First-principles data

We ran HSE06 ΔSCF on r2SCAN+rVV10 geometries on a Si atom (in C3H9Si; bonded to 3 C, and to O of the surface) of reacted SiMe3Cl (split into C3H9Si (on O) and Cl (on Zn)) on clean surface of InGaZnO4 in the amorphous phase (coverage 0.86 per nm²) (remark: its lab check passed, but had no case like this; one small patch, and a learned potential made the glass; other products may be lower) and found that its Si 2p3/2 XPS binding energy referred to the vacuum level of the surface before adsorption and calibrated to a single measured peak is 107.04 eV.

When the silylation channel of the gas-phase NbBr5 + Si2H6 reaction leading to Nb(SiH3)Br4 + SiH3Br is calculated with PBE0-D3(BJ) on a saddle from the learned potential OrbMol-v2 (remark: not checked against measurements; DFT didn't confirm this saddle), the relative electronic energy ΔE of the singlet TS (separated reactants as zero) is 96.1 kJ/mol.

When the dissociation AlH(acac)* → AlH* + acac* on the Al/Ni-terminated NiAl(110) surface (acac: acetylacetonate) is calculated with RPBE//rev-vdW-DF2, the reaction barrier measured from the adsorbed reactant is 1.76 eV.

When γ-MoC [P-6m2] (r2SCAN structure) is calculated with LAK + Boltzmann transport with a constant mean free path (remark: not checked against measurements), the Δρ_⊥/ρ_0 (orbital, averaged over three axes, Bλ = 100 T·nm) is 0.39 %, the Δρ_⊥/ρ_0 (orbital, averaged over three axes, Bλ = 1000 T·nm) is 26 %, the orbital Δρ_∥/ρ_0 averaged over three axes at Bℓ = 100 T·nm is 0.020 % and the orbital Δρ_∥/ρ_0 averaged over three axes at Bℓ = 1000 T·nm is 0.62 %.

We ran PBEsol on r2SCAN geometries on sodium in place of an tantalum atom in amorphous Ru50Ta50 (mean over sites) (remark: not checked against measurements; a learned potential made the glass; some hops differ from the host atom's; only 1 site gave a value; sites were chosen for an easy hop of the host's atom) and found that its binding energy of the solute–V_Ta pair at neighbouring sites (positive = bound) is 0.17 eV.

When the aqueous etching reaction in which HF acts with ethanoic acid to split the Si–N bond of Si(NHSiH3)2F-NHSiH3 (a model cluster for Si3N4) (3 further explicit waters, etchant at 1 mol/L, its parts already together, associative path) is calculated with PBE0-D3(BJ)/SMD//B3LYP-D4 (remark: this method missed its lab check), the ΔG_RC relative to isolated reactants (T = 25 °C) is 26.4 kJ/mol, the Gibbs free energy of the first transition state (Si-F bond formation) relative to the separated reactants at 25 °C is 47.9 kJ/mol, the ΔG(INT1, adduct) at 25 °C relative to separated reactants is 24.8 kJ/mol, the free energy of intermediate 2 (an adduct) with respect to the isolated reactants at 25 °C is -6.6 kJ/mol, the Gibbs energy of the third reaction intermediate (adduct) minus the summed Gibbs energies of the individual reactants at 25 °C is -5.3 kJ/mol and the free energy of the third transition state (Si-N bond breaking) with respect to the isolated reactants at 25 °C is 8.2 kJ/mol.

We ran rev-vdW-DF2//r2SCAN+rVV10 on MoO2Cl2 adsorbed on bare rutile SnO2(110) (coverage 0.78 per nm², reacted: split into MoO2Cl (on O and Sn) and Cl (on Sn), 1 Mo-Cl bond opened) (remark: not checked against measurements; depends on the slab's thickness; other products may be lower) and found that its reactive chemisorption energy, gas-phase reference (negative = exothermic) is -2.69 eV.

When BBB adsorbed on Si-terminated MnP-type RhSi(011) (axes b < a < c) is calculated with rev-vdW-DF2 (remark: this method missed its lab check), the formation energy with BH3(g) and H2(g) as reference states is -1.22 eV.

We ran harmonic transition-state theory on rev-vdW-DF2 on the reaction CH3CH2CH2CH2* → CH3CH2CH2CH* + H* on Pt(111) (remark: this method missed its lab check on barriers) and found that its 200 °C forward rate constant, log10(k/s⁻¹) is 6.4, its 300 °C forward rate constant, log10(k/s⁻¹) is 7.6, its 400 °C forward rate constant, log10(k/s⁻¹) is 8.4 and its 300 °C reverse rate constant per site at unit coverages, log10(k/s⁻¹) is 6.6.

We ran transition-state theory on rev-vdW-DF2//r2SCAN+rVV10 on MoCl5 adsorbed on a full inhibitor layer of benzenethiol (bound by PhSH + NH2* → C6H5S* + NH3; 3.4 per nm²), less one molecule per cell, on amorphous Si3N4, surface groups: 4.3 NH2/nm² + 4.3 NH/nm² (1.16 nm² cell, gas at 10 Pa) (remark: not checked against measurements; one patch of a glass that a learned potential made; the slab has a lower form; with estimated vibrations) and found that its log10(equilibrium coverage) of the molecularly adsorbed species at 400 °C, as a fraction of sites and with reactions neglected is -7.0.

When a Zn atom (bonded to 4 O; 3.91 Å from the defect) at interstitial H (charge -1; as a hydroxyl; nearest metals Ga at 2.4 Å, Zn at 2.5 Å, Zn at 2.5 Å, In at 2.5 Å and Zn at 2.6 Å) in In-Ga-Zn oxide (amorphous, 2:1:3 metal atomic ratio) is calculated with r2SCAN (remark: not checked against measurements; a learned potential made the glass; it may ionize in a larger cell; metals trap two of the electrons, and in HSE06 such forms are almost never as stable as charge +1; includes a lasting rearrangement of the glass; without the cell's charged background, about 0.2 eV higher per unit of positive charge; with the core hole its sign may differ), the Zn 1s XPS binding energy shift (initial-state approximation) referenced to the mean of all Zn sites in the defect-free film is -0.12 eV and the initial-state zinc 1s core-electron binding energy minus that of the same atom without the defect is -0.14 eV.

When a single H substituting for one O in amorphous Ga–Zn oxide of composition Ga:Zn = 2:1 (mean over 4 sites with 2 Ga + 2 Zn around the site) is calculated with HSE06 (remark: a learned potential made the glass; not checked against measurements; the RPA puts such levels lower in energy; some of its traps are shallow in r2SCAN, and may ionise in a larger cell), the (+1/-1) transition level below the conduction band is -0.45 eV and the thermodynamic transition level ε(+1/-1) measured downwards from the CBM, after any downhill hop in each charge state is -0.52 eV.

When the coincidence interface of Al3Sc(111) with N-terminated WC-type TaN(0001) (matched at 1:4 surface cells, rotated by 0°, TaN strained by -1.6% and -1.6%) is calculated with r2SCAN (remark: an idealized interface), the closest approach of Al and N atoms across the interface is 2.01 Å, the closest approach of Al and Ta atoms across the interface is 3.06 Å, the closest approach of Sc and N atoms across the interface is 2.17 Å and the closest approach of Sc and Ta atoms across the interface is 3.20 Å.

When Cl12Sc7 [#148] is calculated with r2SCAN+rVV10//rev-vdW-DF2 (remark: has imaginary modes; open d shells are described poorly without a U; only collinear orders in a small cell were searched), the total magnetic moment per formula unit is 5 μB and the maximum atomic magnetic moment μ_max is 0.78 μB.

We ran one-shot HSE06 on r2SCAN+rVV10 orbitals and geometries on a freestanding Hf0.5Zr0.5O2 membrane with (100) faces and 6 cation layers, derived from the polar oIII polymorph (Pca2_1) (polar axis c, Hf and Zr in alternate planes, 1×2 cell, bare, doped with 1 La for Hf and 1 interstitial H per 51 Å² cell, dopants in the second cation layer at the face with the lower vacuum level before doping) (remark: not checked against measurements; includes a move of the H to the surface; the k-mesh can miss a band edge) and found that its ionisation energy (face with the higher vacuum level before doping) is 8.36 eV, its ionisation energy (face with the lower vacuum level before doping) is 7.43 eV, its electron affinity (face with the higher vacuum level before doping) is 3.24 eV, its electron affinity (face with the lower vacuum level before doping) is 2.31 eV and its calculated E_g (counting any surface states) is 5.11 eV.

We ran r2SCAN on substitutional hydrogen on an oxygen site, H_O, in amorphous indium gallium zinc oxide (In:Ga:Zn = 10:1:1) (charge -1, with H bonded to In at 1.76 Å, In at 2.25 Å, and 2.38 Å from the nearest O) (remark: a learned potential made the glass; this method's wavenumbers just missed their lab check) and found that its frequency of the highest harmonic H mode is 1651 cm⁻¹ and its Bader charge of H is -0.37 e.

We ran transition-state theory on r2SCAN+rVV10 on the reaction Ru(dmbd)(CO)3 → Ru(dmbd)(CO)2* + CO (neutral ligand's displacement; dmbd = 2,3-dimethylbutadiene) on hydroxylated α-Al2O3(0001) with 15.3 bridging OH/nm² (1.37 nm² cell) (remark: not checked against measurements) and found that its log10 of the surface reaction rate constant in s⁻¹, starting from the adsorbed state, at 100 °C is -9.4, its log10 of the surface reaction rate constant in s⁻¹, starting from the adsorbed state, at 200 °C is -4.4, its log10 of the surface reaction rate constant in s⁻¹, starting from the adsorbed state, at 300 °C is -1.2 and its log10 of the surface reaction rate constant in s⁻¹, starting from the adsorbed state, at 400 °C is 1.1.

When Ti(i) diffusion in CuAu-I ordered As2GaIn (an ordered alloy, path: the lowest for long-range travel within one plane, charge +2) is calculated with HSE06 (remark: a rival form or path lies close; not checked against measurements), the lowest eigenvalue of the saddle-point elastic dipole tensor relative to the orientation-averaged ground state (positive for lattice expansion) is 3.0 eV, the middle principal value of the elastic dipole difference between the transition state and the orientational average of the ground state, positive for expansion is 4.4 eV and the largest principal value of the saddle-point elastic dipole tensor relative to the orientationally averaged ground-state dipole tensor (positive for lattice expansion) is 6.6 eV.

When interstitial O in zinc-blende GaAs [F-43m] (charge -2, no free-carrier scattering, 1e20 defects/cm³) is calculated with r2SCAN + T-matrix and Boltzmann transport (remark: this method missed its lab check on dopants that give free carriers; the defect's scattering is probably a little low), the κ_ph at 300 K for a 20 nm phonon-boundary scattering length is 4.95 W/mK, the κ_ph at 300 K for a 100 nm phonon-boundary scattering length is 9.08 W/mK and the κ_ph at 300 K for a 1000 nm phonon-boundary scattering length is 15.5 W/mK.

When HCN_ads on iridium (111) is calculated with rev-vdW-DF2, the closest C(ads)–Ir(surf) contact is 2.03 Å, the closest N(ads)–Ir(surf) contact is 2.01 Å, the C–H bond distance in the adsorbate is 1.10 Å and the C–N bond distance in the adsorbate is 1.34 Å.

We ran ωB97X-D3(BJ) on the gas-phase oxidative addition Ir(acac) + CH3CH2I → Ir(C2H5)(acac)I (acac: acetylacetonate) and found that its C–I distance in the product (broken bond) is 3.38 Å, its MBO(C···I) for the cleaved bond in the product is 0.02, its interatomic distance R(Ir-C) of the newly created bond in the product is 2.00 Å, its MBO(Ir–C) for the new bond in the product is 0.98, its interatomic distance R(Ir-I) of the newly created bond in the product is 2.58 Å and its MBO(Ir–I) for the new bond in the product is 0.89.

We ran r2SCAN on substitutional Co on the Zr site (Co(Zr)) in m-zirconium(IV) oxide and found that its QTAIM charge of the Co atom with the defect in the +3 charge state is 1.66 e, its QTAIM charge of the Co atom with the defect in the +2 charge state is 1.69 e, its QTAIM charge of the Co atom with the defect in the +1 charge state is 1.75 e, its QTAIM charge of the Co atom with the defect in the -1 charge state is 1.69 e, its QTAIM charge of the Co atom with the defect in the -2 charge state is 1.40 e and its QTAIM charge of the Co atom with the defect in the -3 charge state is 1.00 e.

We ran optB88-vdW//rev-vdW-DF2 on the surface reaction CH3C(N)NC(CH2)CH2O_ads → CH3C(N)NC(CH2)CH2_ads + O_ads on single-crystal Cu(111) (remark: not checked against measurements) and found that its surface reaction energy ΔE, each adsorbate in its own cell is 0.30 eV.

When the SnCl(C2H4) + Cl⁻ channel of DEA to gaseous SnCl2(C2H4) is calculated with ωB97M-V//ωB97X-D3(BJ) (remark: not checked against measurements), the reaction threshold energy from thermochemistry at 0 K is 0.20 eV.